compound  space group  case  theory  remark  result
Ru5Mn3  I4/mmm  -  DFT (LDA)  not the ground state; doubtful: it includes the strain energy of another functional's geometry  ΔE_f 0.11 eV per atom
Sr2Cd3GaSn4  P-4m2  -  r²SCAN-L  doubtful  electronic density of states near the Fermi level (within about 0.2 eV) 0.253 states/eV per atom
Sc4AuAg2In  R-3m  -  DFT-PBEsol  without LO-TO splitting  highest-frequency Γ mode without LO–TO splitting 215 cm^-1
TaNiCo2  P4/mmm  -  DFT (r2SCAN)  -  net magnetization 0.22 μ_B/atom
Y2AuPt3  P4mm  -  DFT (r2SCAN)  -  ΔE_f -0.98 eV per atom
Zn6S3Se2Te  R3m  -  DFT-PBEsol  -  ΔE_f -0.65 eV per atom
niobium disulfide  -  free-standing 2D crystal, ε_yy = +2%, other strain components zero, y in-plane and ⊥ shortest lattice vector  DFT-PBEsol  -  E_vac − E_F 5.35 eV
potassium tetrachloroaurate  P2_1/c  -  DFT-PBEsol  -  computed E_g (direct) 1.338 eV